Computed values

Formula  Space group  Case  Functional  Remark  Result
trigonal ordered SnS₀.₂₅Se₁.₇₅  #156  on the lattice of Pt4SSe7  BEEF-vdW  doubtful: it relaxed to a cell whose proportions differ from the given one's by over 8%  calculated bandgap energy 0.44 eV
InAl4As4Sb  Imm2  -  PET-MAD-S 1.6+D3(BJ) (machine-learned potential)  -  volume per atom 24.8 Å^3/atom
rhombohedral Br2 Sr2 Te1  #166  +1.5% uniaxial strain along [0001]  rev-vdW-DF2  -  strain energy Es 0.382 meV per atom; uniaxial stress (+ tensile, − compressive) 0.221 GPa
ZrInSb2  Amm2  -  DFT (PBEsol)  -  calculated bandgap energy 0.00 eV